Formula  System  Method  CN_eff(W)  Mean bond length around W [angstrom]  CN_eff(O)  Mean bond length around O [angstrom]
Sc/W co-doped orthorhombic Pbcn Hf0.5Zr0.5O2 with 6.25% Sc and 3.12% W on the cation sites  stress-free, one quasi-random Zr15Hf14Sc2WO64 cell  r²SCAN+rVV10  5.6  1.911  2.8  2.076
Sr/W-codoped Hf0.5Zr0.5O2 in the antipolar Pbca phase, 6.25 cation% Sr and 6.25 cation% W  stress-free, one quasi-random Hf14Zr14Sr2W2O64 cell  r²SCAN+rVV10  6.6  1.982  3.3  2.125